NiBi₂PtO₆ (space group R3, #146), neutral point defect V_O (2-fold site), 30-atom supercell, elemental reference states / r2SCAN / formation energy E_f: 2.6 eV